Simulation summary

W_{Al} in cubic ordered In₀.₂₅Al₀.₇₅As (P-43m, #215) (atomically ordered alloy) was studied in r²SCAN (remark: this charge state isn't settled), where its distance from the W atom to its nearest neighbour, As (charge -1) equals 2.46 Å and its displacement of the W atom from the lattice site (charge -1) equals 0.01 Å.